At the PBE level, the CaGa2P2 (11-20) surface (space group P6_3/mmc) (3.9 Å slab) shows a surface energy σ of 0.62 J m⁻². At the PBE level, the (100) surface of YFe2Si2 (space group I4/mmm) (9.8 Å film) (remark: doubtful: it includes the strain energy of another functional's geometry) shows a surface energy σ of 2.36 J m⁻². At the LDA level, the (11-20) surface of In3As2Sb (space group P3m1) (6.6 Å film) (remark: doubtful: it includes the strain energy of another functional's geometry) shows a surface energy σ of 0.62 J m⁻². At the MACE-MPA-0 (machine-learned potential) level, the (100) surface of RbHg2 (space group Imma) (8.0 Å film) shows a surface energy σ of 0.18 J m⁻².